Simulation summary

| Crystal | Space group | Case | Functional | Remark | Result |
|---|---|---|---|---|---|
| ZnInGaO4 | R3m, #160 | iron at the indium position, ordered model, charge +1, 4 unpaired electrons | DFT-PBEsol | its small supercell probably lowers the symmetry | shortest Fe–O interatomic distance 1.90 angstrom; Fe–O stretching force constant for the nearest O atom 5.1 eV/Å²; 2nd shortest Fe-O interatomic distance around Fe 1.91 angstrom; radial Fe–O force constant kr (2nd closest neighbouring O atom) 4.3 eV/Å²; d(Fe–O) for the 3rd nearest O atom 1.93 angstrom; Fe–O bond-stretching force constant k (3rd closest O atom) 3.5 eV/Å² |
| wurtzite ZnO | - | iron interstitial, charge +3, 5 unpaired electrons | DFT-r2SCAN | - | shortest Fe–O interatomic distance 1.84 angstrom; Fe–O stretching force constant for the nearest O atom 15.1 eV/Å²; 2nd to 3rd shortest Fe–O interatomic distance 1.90 angstrom; bond-stretching force constant between iron and each of its 2nd to 3rd closest oxygen atoms 10.4 eV/Å²; Fe–O distance (4th nearest O atom) 1.98 angstrom; spring constant along the line from iron to the 4th closest oxygen atom 6.3 eV/Å² |